Calculated properties

Q: What does PBEsol on r²SCAN geometries give for dissolved Sc in TiSi2 [Cmcm] (chemical-potential range limited by precipitation of the pure elements or by vacancies forming spontaneously, without other compounds as competing phases) (remark: the same calculation in r2SCAN missed its lab check; this route is in doubt)?
A: The equilibrium activation energy Q for diffusion via Ti vacancies in the Ti-rich limit, measured from its lowest-energy site is 8.36 eV and the Si-rich equilibrium activation enthalpy of diffusion via V_Ti, with its most stable site as the zero of energy is 5.95 eV.

Task: estimate the optB86b-vdW on r²SCAN geometries result for dissolved Ga in Ti5Si3 [P63/mcm] (chemical-potential range limited by precipitation of the pure elements or by vacancies forming spontaneously, without other compounds as competing phases) (remark: the same calculation in r2SCAN missed its lab check; this route is in doubt).
Answer: equilibrium activation energy Q for diffusion via Ti vacancies in the Ti-rich limit, measured from its lowest-energy site 7.84 eV and Si-rich equilibrium activation enthalpy of diffusion via V_Ti, with its most stable site as the zero of energy 3.79 eV